Simulation summary

PBEsol+SOC gives TiAg2 (I4/mmm) (remark: doubtful: it includes the strain energy of another functional's geometry) an energy relative to the P4/nmm phase of 59.62 meV atom⁻¹. AM05+SOC predicts that MgCuSn (F-43m) has an enthalpy of formation of -0.17 eV/atom.